Simulation summary

| Compound | Case | Method | Remark | Reaction energy from separated reactants to separated products [eV] |
|---|---|---|---|---|
| an N dangling bond (backed by three Ga) near the interface of Si3N4 on the polar faces of GaN | 0.9 Å into the GaN from interface 2, the N face, (000-1), of GaN against Si3N4, total charge 0, reaction: N• + H2 → N-H + H | hybrid DFT (HSE06) | one path at one site in one model; an end point may not be fully relaxed; not checked against measurements | -0.37 |
| a Si dangling bond (backed by three O) near the interface of SiO2 on Si(110) | 4.3 Å into the amorphous SiO2 from interface 2, total charge 0, reaction: Si• + HCl → Si-Cl + H | hybrid DFT (HSE06) | one path at one site in one model; not checked against measurements | -0.12 |